Simulation summary

MoF6* → MoF5* + F* on Mo(110) already carrying 10.7 × 10¹⁴ NH/cm² (1.12 nm² cell) was studied in rev-vdW-DF2 (remark: DFT didn't follow the whole path), where its Mo-F distance in the transition state (breaking bond) equals 2.38 Å, its magnitude of the transition state's imaginary frequency (rigid slab) equals 122 cm-1, its net Bader charge on the adsorbate in the transition state equals -2.14 e and its zero-point correction to the forward barrier equals 0.03 eV. Within ωB97X-D3(BJ), the post-reactive complex for BBr3 + AlH3 → BHBr2 + AlH2Br (ligand exchange, gas phase) (singlet) is found to have a Al-Br distance (bond that the reaction forms) of 2.24 Å and a Al-Br Mayer bond order (bond that the reaction forms) of 1.21.